reaction Al(CH3)2ClI* + Cu* → Al(CH3)ClI* + Cu(CH3)* on Al/Cu-terminated η2-CuAl(001) (axes b < c < a) by r2SCAN+rVV10//rev-vdW-DF2 (remark: this method puts whole depositions too far uphill) -> reaction energy relative to isolated adsorbed species, without coadsorbate interactions -0.90 eV
MoO2I2(ads) → MoOI2(ads) + O(ads) on tetragonal MoSi2(110) (Mo/Si termination) by optB88-vdW//rev-vdW-DF2 (remark: this method puts whole depositions too far uphill) -> reaction energy relative to isolated adsorbed species, without coadsorbate interactions -0.37 eV
AlClI* → AlI* + Cl* on θ-CuAl2(101) (Al/Cu-terminated) by RPBE//rev-vdW-DF2 (remark: this method puts whole depositions too far uphill) -> reaction energy relative to isolated adsorbed species, without coadsorbate interactions -0.12 eV
La2Hf2O7 glass, reaction La-O + HF → La-F + H-O of one molecule with one La-O bond, at one 2.55 Å bond picked as typical, with the attacked La bonded to 8 O, and the leaving O to 1 Hf and 3 La at angles of 90°, 102° and 103° to the bond by r2SCAN on r2SCAN+rVV10 geometries (remark: the same calculation in r2SCAN+rVV10 missed its lab check on reaction energies; a learned potential made the glass; other bonds change too; the search is unsure in glasses with a metal; the molecule falls apart with no barrier; the attacked bond doesn't fully break) -> ΔE_rxn (vs. free molecule + empty glass, negative = favourable) -0.28 eV
reaction Ti(N(CH3)2)3(Cp)* + H* → Ti(N(CH3)2)3* + CpH* on Si-terminated C49-TiSi2(021) (axes a < c < b) by r2SCAN+rVV10//rev-vdW-DF2 (remark: this method puts whole depositions too far uphill) -> reaction energy relative to isolated adsorbed species, without coadsorbate interactions -0.81 eV
dissociation of adsorbed AlHF2 into adsorbed AlF2 and H on Pt(111) by r2SCAN+rVV10//rev-vdW-DF2 (remark: this method puts whole depositions too far uphill) -> reaction energy relative to isolated adsorbed species, without coadsorbate interactions -1.82 eV
La2O3 (0001) (hexagonal, hydroxylated, 10.0 OH/nm²), reaction OH* + phenol → OPh* + H2O (surface group's replacement), 1.20 nm² cell by RPBE//r2SCAN+rVV10 (remark: not checked against measurements; the product isn't quite the equation's) -> energy change on going from the separated reactants to the separated products -0.11 eV, reaction energy ΔE, separated reactants → adsorbed products (before desorption) -0.10 eV, desorption energy of the gaseous product -0.01 eV
the reaction cyclo[CH(O)CHCH2CH2CHCH]* → cyclo[CH(O)CHCHCH2CHCH]* + H* on Rh(100) by RPBE//rev-vdW-DF2 (remark: not checked against measurements) -> reaction energy relative to isolated adsorbed species, without coadsorbate interactions -0.37 eV
SiH3Cl* dissociating into SiH2Cl* and H* on Ru/Si-terminated RuSi (CsCl type) (110) precovered with 6.2 CO per square nanometre, 0.97 nm² cell by rev-vdW-DF2 (remark: not checked against measurements; it may split as it lands) -> reaction energy relative to isolated adsorbed species, without coadsorbate interactions -0.30 eV
the reaction Al(CH3)3* → Al(CH3)2* + CH3* on Al-terminated Al3Ta(110) precovered with 17.9 Ta per nm², 1.4 nm² cell by r2SCAN+rVV10//rev-vdW-DF2 (remark: this method puts whole depositions too far uphill; an adsorbed state may be short-lived; it may split as it lands) -> reaction energy relative to isolated adsorbed species, without coadsorbate interactions -1.07 eV
otherwise adsorbate-free Si(001)-(2×1), reaction I* + H* → HI(g) (recombinative desorption) at facing atoms of two dimer rows (Si-I and Si-H), 2.36 nm² cell by HSE06-D3(BJ)//r2SCAN+rVV10 (remark: not checked against measurements; a state with two lone dangling bonds may have a lower, spin-polarized form) -> reaction energy including product desorption 2.84 eV
the reaction AlH(CH3)2* → AlH(CH3)* + CH3* on Al/Ir-terminated IrAl(110) precovered with 2.9 PF3 per nm², 1.02 nm² cell by r2SCAN+rVV10//rev-vdW-DF2 (remark: this method puts whole depositions too far uphill; a bond is so stretched that an adsorbate may be little more than its pieces) -> reaction energy relative to isolated adsorbed species, without coadsorbate interactions -0.42 eV
the reaction CHC(O)O* → CHCO* + O* on Ir(100) by rev-vdW-DF2 (remark: not checked against measurements) -> reaction energy relative to isolated adsorbed species, without coadsorbate interactions 0.08 eV
H atom transfer from adsorbed CCHCHCHC to the Si-terminated Mo5Si3(110) surface, leaving CCHCHCC* by optB88-vdW//rev-vdW-DF2 (remark: not checked against measurements) -> reaction energy relative to isolated adsorbed species, without coadsorbate interactions 0.47 eV
As2Se3 glass, reaction As-As + H2 → As-H + H-As of one molecule with one As-As bond, at one 2.51 Å bond picked for a low transition state and as typical, with the attacked As bonded to 1 Se and 2 As, and the leaving As to 2 Se and 1 As at angles of 89° and 107° to the bond by PBE0-D3(BJ) on r2SCAN+rVV10 geometries (remark: the same calculation in r2SCAN+rVV10 missed its lab check on reaction energies; a learned potential made the glass) -> ΔE_rxn (vs. free molecule + empty glass, negative = favourable) 0.42 eV
the reaction CCHCHCHCCC* → CCHCHCHC* + C2* on Al/Ru-terminated RuAl(110) by RPBE//rev-vdW-DF2 (remark: not checked against measurements) -> reaction energy relative to isolated adsorbed species, without coadsorbate interactions -0.12 eV
Ru(10-10) with 1.1×10¹⁴ F/cm² on its terrace, etch step *RuO2F + *F → RuO2F2(g) (the Ru is an adatom, and takes F from the terrace), 0.92 nm² cell by rev-vdW-DF2//r2SCAN+rVV10 (remark: not checked against measurements; its electronic state is in doubt; r2SCAN+rVV10's magnetism here may be an artefact; the initial surface has a lower form) -> net reaction energy after product desorption 6.58 eV, ΔE to the adsorbed final state, prior to desorption 1.10 eV, ΔE_rxn with the product adsorbed in its lowest-energy form found 0.17 eV
amorphous SiBCN with 8% H (modelled as Si28B24N54C8H10), reaction B-C + HBr → B-Br + H-C of one molecule with one B-C bond, mean over 3 typical bonds by r2SCAN on r2SCAN+rVV10 geometries (remark: the same calculation in r2SCAN+rVV10 missed its lab check on reaction energies; the glass is a bond-switching model; this glass's gap and easiest reactions may be those of defects; many such bonds gave no path) -> ΔE_rxn (vs. free molecule + empty glass, negative = favourable) 0.92 eV
Al3O3N glass, reaction Al-N + H2 → Al-H + H-N of one molecule with one Al-N bond, at one 2.04 Å bond picked for a low transition state, with the attacked Al bonded to 1 O and 3 N, and the leaving N to 4 Al at angles of 107°, 110° and 112° to the bond by r2SCAN on r2SCAN+rVV10 geometries (remark: the same calculation in r2SCAN+rVV10 missed its lab check on reaction energies; a learned potential made the glass; the search is unsure in glasses with a metal) -> ΔE_rxn (vs. free molecule + empty glass, negative = favourable) 0.40 eV
dissociation step Mo(NH3)P(PF3)2(ad) → MoP(PF3)2(ad) + NH3(ad) on β-Mo2N(001) with mixed Mo/N termination by rev-vdW-DF2 (remark: this method puts whole depositions too far uphill; the program warned about an electronic state) -> reaction energy relative to isolated adsorbed species, without coadsorbate interactions 0.23 eV
elementary step CH3CC* → CH2CC* + H* at the Hf/N-terminated (100) surface of HfN by RPBE//rev-vdW-DF2 (remark: not checked against measurements) -> reaction energy relative to isolated adsorbed species, without coadsorbate interactions -0.03 eV
elementary step Ti(CH3)Cl3* → Ti(CH2)Cl3* + H* at the Si/Ti-terminated (0001) surface of Ti5Si3 by RPBE//rev-vdW-DF2 (remark: this method puts whole depositions too far uphill; the program warned about an electronic state) -> reaction energy relative to isolated adsorbed species, without coadsorbate interactions -0.76 eV
reaction Si2H6* → 2 SiH3* on Ni-terminated δ-Ni2Si(100) (axes b < a < c) precovered with 5.7 Cl per nm², 1.05 nm² cell by r2SCAN+rVV10//rev-vdW-DF2 (remark: not checked against measurements; the layer rearranges into a higher form than its reference, and a lower one may exist; it may split as it lands) -> reaction energy relative to isolated adsorbed species, without coadsorbate interactions -1.41 eV
the reaction CHCHCCHCHCHC* → CHCCHCHCHC* + CH* on Ni/Si-terminated NiSi(010) (axes b < a < c) by optB88-vdW//rev-vdW-DF2 (remark: not checked against measurements; the surface itself rearranges) -> reaction energy relative to isolated adsorbed species, without coadsorbate interactions 0.39 eV
Al(CH3)3* → Al(CH3)2* + CH3* on PF3-precovered (3.2 nm⁻²) Al/Ni-terminated NiAl(110), 0.94 nm² cell by rev-vdW-DF2 (remark: this method puts whole depositions too far uphill; it may split as it lands) -> reaction energy relative to isolated adsorbed species, without coadsorbate interactions -0.44 eV
fragmentation CHOH(a) → CH(a) + OH(a) on (210)-oriented HfSi with silicon termination (axis convention b < c < a) by rev-vdW-DF2 (remark: not checked against measurements) -> reaction energy relative to isolated adsorbed species, without coadsorbate interactions -1.35 eV
CH3NH2* → CH3NH* + H* step on Al-terminated D0₂₃-ZrAl3(110) by RPBE//rev-vdW-DF2 (remark: not checked against measurements) -> reaction energy relative to isolated adsorbed species, without coadsorbate interactions -0.62 eV
amorphous SiOₓ with x = 1.5 (modelled as Si44O66), reaction Si-O + NH3 → Si-NH2 + H-O of one molecule with one Si-O bond, mean over 3 typical bonds by PBE0-D3(BJ) on r2SCAN+rVV10 geometries (remark: the same calculation in r2SCAN+rVV10 missed its lab check on reaction energies; the glass is a bond-switching model) -> ΔE_rxn (vs. free molecule + empty glass, negative = favourable) 1.15 eV
hydroxylated α-Al2O3 substrate, (0001) face, bridging OH site density 15.3 nm⁻², reaction O-H* + CoCp(CO)2 → O-Co(CO)2* + CpH (first ligand exchange), 1.37 nm² cell by RPBE//r2SCAN+rVV10 (remark: not checked against measurements; other bonds change too) -> energy change on going from the separated reactants to the separated products 1.15 eV
amorphous SiO2 bearing 2.1 trimethylsiloxy groups and 2.1 OH groups per nm², etch step (*O)3Si(OH) + HF(g) + H2O(g) → (*O)2SiF(OH) + *OH + H2O(g) (HF breaking the Si-O back bond, with H2O as the proton's relay), at the Si that starts bonded to O at 1.60, O at 1.61, O at 1.62 and O at 1.65 Å, whose 1.61 Å bond breaks, 1.45 nm² cell by HSE06-D3(BJ)//r2SCAN+rVV10 with a ωB97M-V cluster correction (remark: not checked against measurements; one patch of a glass that a learned potential made; one site of one small amorphous model; the product is barely a minimum) -> energy of the adsorbed products relative to the separated reactants 0.40 eV
adsorbate-free InAs(110), etch step (*As)(*AsH)(*F)InF2 → the surface without it + InF3(g) (InF3 leaving; once the site has reacted with 3 HF), 1.57 nm² cell by HSE06-D3(BJ)//r2SCAN+rVV10 (remark: not checked against measurements) -> net reaction energy after product desorption 2.54 eV, product desorption energy 2.35 eV
LiF(100) slab, ligand transfer F* + SnCl2 → Cl* + SnFCl, which hands Cl to a top Li atom (originally bonded to 5 F), 1.18 nm² cell by HSE06-D3(BJ)//r2SCAN+rVV10 (remark: not checked against measurements; the product has a lower form) -> energy change of reaction, separated reactants to products after desorption 2.12 eV